DFT results

We ran r²SCAN+rVV10 on the reaction Mo(PhEt)2 → C16H19Mo* + H* (by C-H scission; Mo(PhEt)2 = bis(ethylbenzene)molybdenum) at a full inhibitor layer of acetic acid (bound by AcOH → C2H3O* + O* + ½ H2; 3.9 per nm²), less one molecule per cell, on bare Mo(110) (1.54 nm² cell) (remark: an unconfirmed saddle; the inhibitors move aside, over an unknown barrier) and found that its q_Bader of the reacting Mo atom at the transition state is 0.51 e, its q_Bader of the reacting C atom at the transition state is -0.38 e and its q_Bader of the reacting H atom at the transition state is -0.20 e.